DFT results

We ran GGA-PBE on a chlorine dopant on an oxygen site in Ba₂ZrSnO₆ (space group Fm3̄m, #225) (1/24 substitution) and found that its doped-site bond distance d_avg, averaged over the 2 nearest neighbours is 2.423 Å and its relative change in mean atomic volume is 4.834 %. When a lithium dopant on a magnesium site in Mg₃Ni₃As₄ (space group R3m, #160) (1/9 substitution) is calculated with r2SCAN meta-GGA, the average DOS within approximately ±0.4 eV of the Fermi level is 0.393 states/eV per atom. When a neutral Se vacancy in SnGe2SeTe2 (space group P3m1) (24-atom cell, from the pure elements) is calculated with GGA-PBEsol, the E_f is 2.3 eV. When the (110) surface of Ba3ZnP2S (space group P4/mmm) (6.6 Å film) is calculated with GGA-PBE, the surface energy γ is 0.3 J/m^2. We ran SevenNet-l3i5+D3(BJ) (machine-learned potential) on a lead dopant on an aluminum site in InAlO₃ (space group R32, #155) (1/8 substitution) and found that its substitution energy is 6.0 eV. When a rhenium dopant on a tungsten site (next to 4 V and 4 W) in NbVW₂ (space group P2/m, #10) (25% Re-doped) is calculated with GGA-PBE, the average DOS within approximately ±0.4 eV of the Fermi level is 0.642 states/eV per atom. When RuCo (space group R3̄m, #166) is calculated with r2SCAN meta-GGA (remark: not the ground state), the average DOS within approximately ±0.2 eV of the Fermi level is 1.304 states/eV per atom, the mean Fermi velocity ⟨vF⟩ is 4.030 10⁵ m/s, the spin polarization near the Fermi level is -11.77 % and the largest on-site spin moment is 1.831 μ_B. We ran GGA-PBEsol on barium lithium hydride (LiBaH₃) (space group Pm3̄m, #221) and found that its theoretical widest band gap in the vicinity of the Fermi level is 2.037 eV and its theoretical electronic gap between occupied and empty levels is 2.037 eV.